[PBEsol] CuNi3 in Imm2: magnetic moment per atom = 0.37 μB per atom
[PBEsol] GeNi5(100) surface in C2/m, 14.7 Å film: magnetic moment per atom = 0.18 μB per atom
[r2SCAN] FeLiO6Pb2, (010) slab, about 8 Å thick (on the ordered crystal's own axes), with Sn for the outermost Pb: magnetic moment per atom = 0.47 μB per atom
[PBEsol] vanadium dioxide(010) surface in P-1, 5.0 Å film: magnetic moment per atom = 0.33 μB per atom
[r2SCAN] LuFe2Si2 in I4/mmm, (100) surface, 5.8 Å film: magnetic moment per atom = 0.86 μB per atom
[HSE06] VHfTaO6 in P42nm, (100) surface, 7.1 Å film: magnetic moment per atom = 0.22 μB per atom
[r2SCAN+D3(BJ)] PdTe4V in Cm: magnetic moment per atom = 0.18 μB per atom
[MS0] KPrS2 in R-3m: magnetic moment per atom = 0.50 μB per atom
[r2SCAN+rVV10] Fe2Co in P-3m1: magnetic moment per atom = 2.41 μB per atom
[PBEsol] CdCs2F6Ni in Fm-3m (remark: not the ground state): magnetic moment per atom = 0.20 μB per atom
[HSEsol] CsCl-type neptunium monotelluride(110) surface, 7.8 Å film: magnetic moment per atom = 2.36 μB per atom
[PBEsol] MgMnPd6(100) surface in I4mm, 9.7 Å film: magnetic moment per atom = 0.59 μB per atom